First-principles data

With r²SCAN+rVV10, we obtain for wurtzite ZnO with Li on 4.17% of the cation sites and Sc on 4.17% of the cation sites (stress-free, one quasi-random Zn44Li2Sc2O48 cell) (remark: not checked against measurements) a kt^2 of 10.5 %.